First-principles data

HSE06 at r2SCAN's lattice predicts that a silicon self-interstitial in 3C-SiC (3C, q = +3, T_d) has an average distance between the defect Si atom and 4 neighboring C atoms of 1.828 Å.